First-principles data

| Crystal | System | Method | Remark | Result |
|---|---|---|---|---|
| perovskite phase of SrTiO₃ | (001) film at +0.5% biaxial strain, space group Ima2, pseudocubic axes a ≤ b, single domain at 0 K and fixed strain | LDA | the same calculation in r2SCAN+rVV10 missed its lab check; a very soft mode makes the permittivity uncertain normal to the film; the cell is polar, so this may be a frozen ferroelectric's response; its symmetry isn't settled; omits the quantum motion that keeps real SrTiO3 non-polar | lower bound on the mean static permittivity 320; static ε_r perpendicular to the film surface 335; lower bound on the static permittivity along a 340; lower bound on the static permittivity along b 340; static permittivity ε_c 335 |
| rutile-type TiO₂ with 1 substitutional Mg on the Ti sublattice and 1 vacancy on the O sublattice per 8-formula-unit cell | lowest in energy of the configurations sampled, (110) film fully strained on IrO₂, Cm structure, undistorted rutile axes a ≤ b, monodomain at 0 K with strain held fixed | PBEsol | the same calculation in r2SCAN+rVV10 missed its lab check; functionals disagree on whether it's polar; for one orientation of the dopants; the cell is polar, so this may be a frozen ferroelectric's response; its symmetry isn't settled; undoped rutile TiO2 comes out much too soft | lower bound on the mean static permittivity 68; static ε_r perpendicular to the film surface 73.8; lower bound on the static permittivity along a 77; lower bound on the static permittivity along b 77; static permittivity ε_c 49.5 |
| TiO₂ in the rutile structure | single-domain (111)-oriented film, pseudomorphic on IrO₂, Cm symmetry, axes of the ideal rutile cell with a ≤ b, at 0 K and constant strain | LDA | the same calculation in r2SCAN+rVV10 missed its lab check; a very soft mode makes the permittivity uncertain normal to the film; functionals disagree on whether it's polar; its symmetry isn't settled; undoped rutile TiO2 comes out much too soft | lower bound on the mean static permittivity 280; lower bound on the static permittivity normal to the film 240; lower bound on the static permittivity along a 150; lower bound on the static permittivity along b 150; lower bound on the static permittivity along c 550 |
| perovskite phase of SrTiO₃ | (001) film clamped to the lattice of SrRuO3, space group Cc, pseudocubic axes a ≤ b, single domain at 0 K and fixed strain | r2SCAN+rVV10 with PBEsol's Born charges and ε∞ | this method missed its lab check; a very soft mode makes the permittivity uncertain normal to the film; functionals disagree over twofold along one direction; functionals disagree on how polar it is; the cell is polar, so this may be a frozen ferroelectric's response; its symmetry isn't settled; omits the quantum motion that keeps real SrTiO3 non-polar | lower bound on the mean static permittivity 320; static ε_r perpendicular to the film surface 740; lower bound on the static permittivity along a 230; lower bound on the static permittivity along b 210; static permittivity ε_c 740 |
| Sr₄Ti₃O₁₀ member of the Ruddlesden-Popper homologous series | (001) film clamped to the lattice of SrRuO3, space group Cmc21, the ideal Ruddlesden-Popper cell's axes a ≤ b, single domain at 0 K and fixed strain | PBEsol | the same calculation in r2SCAN+rVV10 missed its lab check; functionals disagree on whether it's polar; the cell is polar, so this may be a frozen ferroelectric's response; its symmetry isn't settled | lower bound on the mean static permittivity 940; static ε_r perpendicular to the film surface 38.4; lower bound on the static permittivity along a 1400; lower bound on the static permittivity along b 1400; static permittivity ε_c 38.4 |
| TiO₂ in the rutile structure | single-domain (111)-oriented film, pseudomorphic on RuO₂, Cm symmetry, axes of the ideal rutile cell with a ≤ b, at 0 K and constant strain | PBEsol | the same calculation in r2SCAN+rVV10 missed its lab check; a very soft mode makes the permittivity uncertain normal to the film; its symmetry isn't settled; undoped rutile TiO2 comes out much too soft | lower bound on the mean static permittivity 270; lower bound on the static permittivity normal to the film 350; total (electronic + ionic) dielectric constant along a 137; static κ along the b axis 137; lower bound on the static permittivity along c 550 |
| rutile-type TiO₂ with 2 substitutional W and 1 vacancy, both on the Ti sublattice, per 8 formula units | lowest arrangement found, stress-free, space group C2/m, the ideal rutile cell's axes a ≤ b, single domain at 0 K and fixed strain | r2SCAN+rVV10 with PBEsol's Born charges and ε∞ | this method missed its lab check; a very soft mode makes the permittivity uncertain along one axis; its symmetry isn't settled; undoped rutile TiO2 comes out much too soft | lower bound on the mean static permittivity 73; lower bound on the static permittivity along a 89; lower bound on the static permittivity along b 89; static permittivity ε_c 43.2 |